rMS-RPBEl run on MgLaZn2In (space group F222) finished: electronic density of states near the Fermi level (within about 0.4 eV) = 0.576 states/eV per atom